Computed values

HfLi8O6 [R-3, #148], (11-20)-plane biaxial strain: -2.4% by PBE0@PBE → calculated smallest valence-to-conduction band gap at the same k-point 8.371 eV
potassium hafnium fluoride [C2/c, #15], (001)-plane biaxial strain: +2% by rSCAN → calculated smallest valence-to-conduction band gap at the same k-point 7.136 eV